Calculated properties

| Compound | Space group | Method | Result |
|---|---|---|---|
| A-site-ordered perovskite LaCu3Ru4O12 | - | r2SCAN | atomic volume 10.4 A^3/atom |
| LiCoAs | No. 129 | PBEsol | formation energy from the elements -0.52 eV atom⁻¹ |
| Mn2Co3Si | No. 164 | r2SCAN | average formation energy E_f for a vacancy set 1.82 eV |
| Zn2PN3 | Cmc21 | HSE06 | computed minimum direct energy gap 4.97 eV; ρ 5.38 g/cc; energy relative to competing phases -177 meV atom⁻¹ |
| AgHgS | C2/m | r2SCAN | ρ 7.80 g/cc; energy relative to competing phases 3 meV atom⁻¹; E_coh per atom 2.25 eV atom⁻¹ |
| inverse perovskite LiSrH3 | Pm-3m | r2SCAN | modulus of elasticity in shear 49 GPa; Young's modulus E 108 GPa |
| Pb7MnGa16Te16Se16 | No. 5 | HSEsol | formation energy from the elements -0.53 eV atom⁻¹ |
| L10 FeNi (101) surface | No. 123 | RPBE | hydrogen adsorption energy calculated with the RPBE functional -0.481 eV |